## Mn2WGa in Fm-3m
r²SCAN results
total magnetic moment per atom: 1.32 μ_B/atom

## Sr2TiO3 in Immm
r²SCAN results
V/N: 15.3 Å3/atom

## La3ScO6 in Pm, spin polarization neglected
r2SCAN+U results
E_f: -3.79 eV/atom

## CuAuS2 in C2/m
r2SCANh results
theoretical band-gap energy: 0.80 eV

## VCo7 in P-6m2
r²SCAN results
V/N: 10.8 Å3/atom

## AlB2-type molybdenum diboride
r²SCAN results
total magnetic moment per atom: 0.00 μ_B/atom

## Mg2TiNbO5N in P-1
r²SCAN results
E_f: -2.77 eV/atom

## CaVN2 in R-3m
GGA-PBEsol results
E_f: -1.13 eV/atom